Simulation summary

With r2SCAN+rVV10, we obtain for the reaction SiH4(g) + H* → SiH3* + H2(g) (exchange with a surface group; the molecule's Si atom gives one of its own H atoms to the leaving group, and takes the surface's) at a surface Sn atom next to Ge on H-passivated Ge(001)-(2×1) (periodic surface cell, 2.56 nm²) a ZPE contribution to the surface reaction barrier E_a, referenced to the adsorbed reactant of -0.13 eV, a ZPE correction to the apparent activation barrier, measured from the separated reactants of -0.09 eV, a ZPE correction to the adsorption energy of the unreacted adsorbed state of 0.04 eV and a change in zero-point energy from the separated reactants to the separated products of -0.08 eV.

Calculations on the ligand transfer F* + BI3 → I* + BFI2, which hands I to a top Al atom (originally bonded to 3 O and 3 F) on F-terminated α-Al2O3(0001) (15.3 F/nm²) (1.37 nm^2 surface supercell) with r2SCAN+rVV10 yield a zero-point energy contribution to the activation energy from the adsorbed state of -0.02 eV, a zero-point vibrational energy correction to the TS energy, with separated reactants as the zero of energy of -0.02 eV and a ZPE correction to the adsorption energy before reaction of 0.01 eV.